Computed values

Q: What does r2SCAN on HSE06 geometries give for nitrogen at the arsenic position adjacent to tin at the gallium position (NAs–SnGa) in cubic gallium arsenide (charge 0, spin 1/2, about C3v symmetry, nucleus: As with 4 Ga at 2.46 Å, 8.27 Å from the atom with the most spin, mean of 3 alike) (remark: a mean over unlike nuclei or directions)?
A: The CQ(⁷⁵As) is 3.56 MHz and the N↑ − N↓ in the atom's Voronoi cell is 0.017 electrons.

Q: What does DD-PBE0 on HSE06 geometries give for arsenic at the nitrogen position adjacent to iron at the gallium position (AsN–FeGa) in α-gallium nitride (charge +2, spin 5/2, about Cs symmetry, nucleus: As with 1 Fe at 2.32 Å and 3 Ga at 2.35 to 2.42 Å, part of the defect, 2.32 Å from the atom with the most spin) (remark: a state with opposed spins is lower; not HSE06's ground state)?
A: The CQ(⁷⁵As) is -215 MHz and the N↑ − N↓ in the atom's Voronoi cell is 0.183 electrons.